DFT results

Formula  Symmetry  Case  Functional  Calculated electronic band gap [eV]  measured
antimony telluride  -  two-dimensional structure  DFT (PBE)  0.75  -
alpha-quartz SiO2  P3221  at 1.5 GPa  DFT (PBE)  5.79  SiO2 (quartz, P3121) at ambient pressure: band gap = 9.0 eV (approximate)